Calculated properties

the Hf-Zr-Ag compound Hf4ZrAg5 (No. 123) was studied in vdW-DF-cx (remark: doubtful), where its mean density of states in a window of roughly ±0.2 eV centred on EF equals 0.991 states/eV per atom.

Within r²SCAN, SrMg2Au2Pb2 (R-3m) (on the lattice of SrMg2Au2Sn2) is found to have a mean density of states in a window of roughly ±0.2 eV centred on EF of 0.284 states/eV per atom.

Within PBEsol+SOC, the Ti-Nb-Cu compound Ti2Nb3Cu5 (No. 123) is found to have a mean density of states in a window of roughly ±0.2 eV centred on EF of 1.012 states/eV per atom.

NbPd5Si (niobium palladium silicide) (No. 123) was studied in r²SCAN+D3(BJ)-ATM, where its mean density of states in a window of roughly ±0.2 eV centred on EF equals 0.757 states/eV per atom.

Pb5Bi2O2 (lead bismuth oxide) (No. 123) (in the unit cell of Ba5Bi2O2) was studied in MS-B86bl (remark: doubtful), where its mean density of states in a window of roughly ±0.2 eV centred on EF equals 0.153 states/eV per atom.

Within HSE06, LaTa2Si2 (lanthanum tantalum silicide) (No. 139) is found to have a mean density of states in a window of roughly ±0.2 eV centred on EF of 0.235 states/eV per atom.

Within r²SCAN, the Nb-Pt-Pd compound Nb4Pt5Pd (No. 123) is found to have a mean density of states in a window of roughly ±0.2 eV centred on EF of 0.642 states/eV per atom.

Within r²SCAN, the U-Cu-Ga compound UCuGa (No. 194) is found to have a mean density of states in a window of roughly ±0.2 eV centred on EF of 0.925 states/eV per atom, a degree of spin polarisation around EF of 51.19 % and a largest atomic spin magnetic moment of 2.362 μ_B.

IrPdGe (P4/nmm) (-1% biaxial strain in the (100) plane) was studied in PBEsol, where its mean density of states in a window of roughly ±0.2 eV centred on EF equals 0.707 states/eV per atom, its E(ε) − E(0) equals 2.497 meV atom⁻¹ and its mean in-plane stress (negative in compression) equals -2.491 GPa.

Within PBEsol+SOC, UFe5Si3 (P4/mmm) (remark: doubtful) is found to have a mean density of states in a window of roughly ±0.2 eV centred on EF of 0.888 states/eV per atom, a largest atomic spin magnetic moment of 2.295 μ_B and a magnitude of the largest atomic orbital magnetic moment of 1.510 μ_B.

Within PBEsol, CoRu8 (I4/mmm) is found to have a mean density of states in a window of roughly ±0.2 eV centred on EF of 1.105 states/eV per atom.

Within LDA, BaSrLiRuO6 (No. 216) is found to have a mean density of states in a window of roughly ±0.2 eV centred on EF of 0.501 states/eV per atom.